DFT results

[HSE06] HO₂Y (space group P2₁/m): calculated Eg^dir = 5.87 eV